Simulation summary

r2SCAN+rVV10 run on amorphous Si36O75H6 cell representing SiO2 with one OH per six silicon atoms, reaction Si-OH + H2S → Si-SH + H2O of one molecule with one Si-OH bond, at one 1.61 Å bond picked as typical, with the attacked Si bonded to 4 O, and the leaving O to 1 H and 1 Si at an angle of 120° to the bond, before the molecule comes (remark: the glass is a bond-switching model) finished: Bader charge of the attacked Si = 3.26 e, Bader charge of the leaving O = -1.46 e